Calculated properties

compound, symmetry, functional, calculated VBM–CBM gap [eV]
AgAl4InSe8, No. 111, HSE06, 1.56